At the HSE06 hybrid DFT level, LiCuIn2S4 in I-4 shows a theoretical band gap Eg of 2.00 eV.
According to DD-RSH-CAM with spin-orbit coupling, CZSiS (Cu2ZnSiS4) in Pc has a theoretical band gap Eg of 3.73 eV. Experiment gives Cu2ZnSiS4 (α) a band gap of 3.0 eV (approximate value).
At the r2SCAN meta-GGA level, ordered Cd0.125Zn0.875O in P3m1 shows a theoretical band gap Eg of 0.99 eV.
According to HSE06 hybrid DFT, calcium indium oxide (CaIn2O4) in Pnma has a theoretical band gap Eg of 3.53 eV. In the lab, it shows a band gap of 3.2 eV (powder, approximate, RuO2-loaded photocatalyst).
According to r2SCAN meta-GGA, Zr48BO23 in P-31m (spin-restricted) has a theoretical band gap Eg of 0.00 eV.
At the HSE06 hybrid DFT level, InSbTe2 in R3m shows a theoretical band gap Eg of 0.00 eV.
According to DD-RSH-CAM with spin-orbit coupling, RbAg2SbS4 in P3221 has a theoretical band gap Eg of 2.38 eV.
According to DD-r2SCANH with spin-orbit coupling, Mg2CdZn2Se5 in I-4m2 has a theoretical band gap Eg of 2.95 eV.
According to HSE06 hybrid DFT, TlZnF3 in Pm-3m has a theoretical band gap Eg of 5.09 eV.
At the HSE06 hybrid DFT level, Li2GeTe3 in Cmc21 shows a theoretical band gap Eg of 1.47 eV.
According to HSE06 hybrid DFT, ordered Mg0.25Hg0.75S in I-42m has a theoretical band gap Eg of 1.37 eV.
According to r2SCANh, LiAg23(PO4)8 in I-4 has a theoretical band gap Eg of 1.53 eV.